## rhombohedral ordered CdSe0.5S0.5 (R3m, no. 160)
PBE results
mean atomic volume: 27.8 Å³/atom

## tetragonal Pb4S3SnTe2 (I4mm, no. 107)
r2SCAN results
mean atomic volume: 29.6 Å³/atom

## BaCaNb2O6 (P4mm)
PBEsol results
mean atomic volume: 13.4 Å³/atom

## W2SeTe3 (Pm)
PBE+D3(BJ) results
mean atomic volume: 23.8 Å³/atom

## cubic Al2Pd (Fm-3m, no. 225)
r2SCAN results
mean atomic volume: 17.1 Å³/atom

## monoclinic ordered In0.2Ga0.6Al0.2P0.4As0.6 (Cm, no. 8)
r2SCAN results
mean atomic volume: 22.8 Å³/atom

## GeSc2Te4 (I-4m2)
LDA results
mean atomic volume: 27.0 Å³/atom

## triclinic LiNa2Ni3O6 (P-1, no. 2)
PBEsol results
mean atomic volume: 9.3 Å³/atom

## rhombohedral ordered InAs0.5Sb0.5 (R3m, no. 160)
PET-OMat-S (machine-learned potential) results
mean atomic volume: 33.1 Å³/atom

## rhombohedral ordered In0.5Al0.5P0.5Sb0.5 (R3m, no. 160)
SevenNet-l3i5 (machine-learned potential) results
mean atomic volume: 27.7 Å³/atom

## rhombohedral Au4Cu (R-3m, no. 166)
SevenNet-l3i5 (machine-learned potential) results
mean atomic volume: 17.1 Å³/atom

## Pt2CoNiGa3Al3 (Pm)
PET-OMat-S (machine-learned potential) results
mean atomic volume: 15.2 Å³/atom